Calculated properties

r2SCAN meta-GGA gives CaSi2Sb in P21, no. 4 (remark: without spin-orbit coupling) a calculated electronic band gap of 0.1 eV. r2SCAN meta-GGA gives Th2BC in Cmcm, no. 63 a mass per unit volume of 10.62 g/cc, a signed distance to the hull of all other phases (positive above) of 139 meV per atom, a cohesion energy of 6.72 eV/atom and an electronic density of states at the Fermi level N(EF) of 0.67 per eV per atom. r2SCAN+rVV10 gives Ge2WSe7 in I4/mcm, no. 140 a mass per unit volume of 5.21 g/cc, a signed distance to the hull of all other phases (positive above) of 314 meV per atom, a cohesion energy of 3.59 eV/atom and an electronic density of states at the Fermi level N(EF) of 0.21 per eV per atom. r2SCAN+rVV10 predicts that CrBaSb in P4/nmm, no. 129 has a bulk modulus of 41 GPa. r2SCAN+U predicts that NbFeCuO6 in P-1, no. 2 has a formation energy per atom of -1.8 eV/atom. HSE06 hybrid DFT predicts that Sn2ZrO4 in P21/c, no. 14 has a calculated minimum direct band gap of 2.59 eV and a calculated SOC-corrected band gap of 2.53 eV. r2SCAN+U predicts that Co2Ca3O5 in C2/m, no. 12 has a magnetization M of 0.0 μB per atom. r2SCAN+rVV10 gives YTe2 in P4/nmm, no. 129 a formation energy per atom of -1.4 eV/atom. r2SCAN meta-GGA predicts that HfGeS in P4/nmm, no. 129 has a shear modulus of 88 GPa and a modulus of elasticity of 217 GPa. r2SCAN meta-GGA predicts that CaZnSn2 in Cmcm has a mass per unit volume of 5.53 g/cc, a signed distance to the hull of all other phases (positive above) of 98 meV per atom, a cohesion energy of 2.86 eV/atom and an electronic density of states at the Fermi level N(EF) of 0.28 per eV per atom. r2SCAN meta-GGA predicts that K3OsNb2O12B2 in Ima2, no. 46 has a largest local moment of 1.18 Bohr magnetons, a μ_0M_s of 0.00 T and a lowest energy among non-FM spin configurations, referenced to FM of -102 meV per magnetic atom. r2SCAN meta-GGA gives WHf3N6 in Pna21, no. 33 a mass per unit volume of 10.66 g/cc, a signed distance to the hull of all other phases (positive above) of 125 meV per atom and a cohesion energy of 6.93 eV/atom. r2SCAN meta-GGA gives Ag2AlO4B in P-3, no. 147 a magnetization M of 0.0 μB per atom. r2SCAN+U gives Co2As2O7 in Cc, no. 9 a largest local moment of 2.59 Bohr magnetons, a μ_0M_s of 0.26 T and a lowest energy among non-FM spin configurations, referenced to FM of -12 meV per magnetic atom. r2SCAN meta-GGA gives Al4PdCo2 in I4/mmm, no. 139 a bulk modulus of 141 GPa. r2SCAN meta-GGA predicts that Cr2MoWC4 in R-3m, no. 166 (non-spin-polarized) has a mass per unit volume of 9.55 g/cc, a cohesion energy of 6.20 eV/atom and an electronic density of states at the Fermi level N(EF) of 0.64 per eV per atom. r2SCAN meta-GGA predicts that Zr3InN5 in C2/m, no. 12 has a mass per unit volume of 6.24 g/cc, a signed distance to the hull of all other phases (positive above) of 75 meV per atom and a cohesion energy of 6.18 eV/atom. PBEsol+DMFT at 600 K with a fixed double counting predicts that MnZr6Sb2 in P-62m, no. 189 (double counting: fixed, kelvin: 600) has a magnetic-ion contribution to the states at the poorer edge of the DMFT gap (0 if there is no gap or a wide band sets it) of 0.00 % and a mean long-time local moment on manganese in dynamical mean-field theory of 1.10 Bohr magnetons. r2SCAN meta-GGA gives GdCo in I41/amd a mass per unit volume of 8.42 g/cc, a signed distance to the hull of all other phases (positive above) of 35 meV per atom, a cohesion energy of 4.42 eV/atom and an electronic density of states at the Fermi level N(EF) of 0.34 per eV per atom. r2SCAN+DMFT at 600 K with a fixed double counting predicts that FeTe2 in P-3m1 (double counting: fixed, bands: r2scan, kelvin: 600) has a magnetic-ion contribution to the states at the poorer edge of the DMFT gap (0 if there is no gap or a wide band sets it) of 0.00 %. r2SCAN+U+rVV10 gives ReFeF7 in C2/c, no. 15 a formation energy per atom of -2.4 eV/atom. r2SCAN meta-GGA predicts that MoAl2O6 in P-31m, no. 162 (non-spin-polarized) has a cell volume per atom of 9 A^3/atom. r2SCAN meta-GGA gives W19MoSi4 in P4/mmm a magnetization M of 0.0 μB per atom. HSE06 hybrid DFT gives HfSr2S4 in Pbam, no. 55 a calculated electronic band gap of 2.4 eV. GGA-PBEsol gives Al2MnCr3 in P4mm, no. 99 a magnetization M of 0.0 μB per atom. r2SCAN+rVV10 predicts that Cu3Te2 in P21/m, no. 11 (non-spin-polarized) has a calculated electronic band gap of 0.0 eV. r2SCAN+U predicts that CrVO4-type TiPO4 has a largest local moment of 0.70 Bohr magnetons, a μ_0M_s of 0.00 T and a lowest energy among non-FM spin configurations, referenced to FM of -20 meV per magnetic atom. r2SCAN meta-GGA gives Th2PON in P3m1 a mass per unit volume of 9.01 g/cc and a cohesion energy of 7.15 eV/atom. In the lab, GeS2 (amorphous) shows an optical gap of 3.07 eV. GW (G0W0 from r2SCAN) predicts that GeS2 in P-42c, no. 112 (start: r²SCAN) has a calculated electronic band gap of 5.0 eV. r2SCAN+U gives MoCoNi2O6 in Cc, no. 9 a mass per unit volume of 5.55 g/cc and a signed distance to the hull of all other phases (positive above) of 57 meV per atom. r2SCAN meta-GGA gives Zn2VHf in Fm-3m, no. 225 a mass per unit volume of 9.30 g/cc, a signed distance to the hull of all other phases (positive above) of 128 meV per atom, a cohesion energy of 3.58 eV/atom and an electronic density of states at the Fermi level N(EF) of 0.75 per eV per atom. r2SCAN meta-GGA predicts that Ru3MnZr8O2 in R-3m, no. 166 has a bulk modulus of 165 GPa.